1. Ca2Pd6B [Fm-3m], (110) surface: r2SCAN work function Φ 3.84 eV
2. Mg8Ag7Bi [P4/mmm]: r2SCAN formation enthalpy -0.19 eV atom⁻¹
3. Ir4Si3Sb [P21/c]: r2SCAN magnetic moment 0.00 Bohr magnetons per atom
4. Rb15Ga(BF4)Br12Cl3 [R3m]: derived from HSE06, and from the study of self-trapping (r2SCAN+rVV10, with the carrier's self-interaction removed), with any spin-orbit correction calculated separation of the self-trapped hole level from the CBM (any SOC correction included in the gap) 1.82 eV
5. Hg(NO3)2 [P42/nmc]: HSE06 calculated minimum vertical gap between the valence and conduction bands 3.98 eV, calculated Eg^SOC 3.92 eV
6. Co20TaSe42 [P-3]: r2SCAN+rVV10 magnetic moment 0.00 Bohr magnetons per atom
7. Ba2LaYPd4 [P2/c]: r2SCAN Wulff-shape surface energy Σγ_hkl A_hkl/ΣA_hkl 0.43 J/m2, percentage of total facet area from the dominant form in the equilibrium morphology 57 %, particle flatness (Wulff model) 2.71, equilibrium crystal shape (ECS) elongation 1.05, ECS sphericity 0.75, ΔEf (5 nm particle) -0.594 eV atom⁻¹
8. SrLa7Al8O24 [Pm-3m], neutral O vacancy, O-rich: r2SCAN defect formation energy 0.50 eV
9. KIr2O4 [Pmmn]: r2SCAN (remark: the magnetic order is undecided) magnetic moment 0.08 Bohr magnetons per atom
10. V2Si4O13 [C2]: r2SCAN+U volume 14.0 Å³ per atom
11. Pd2Bi3 [P63/mmc], (20-21)-oriented surface: r2SCAN (remark: perhaps lowered by a distortion) surface energy 0.52 J/m2
12. CrMnB8 [P2/m]: r2SCAN formation enthalpy -0.25 eV atom⁻¹